Simulation summary

MgVPCl in P4/mmm, -2.25% biaxial strain in the (001) plane, other dimensions held by PBEsol => calculated bandgap energy 0.0 eV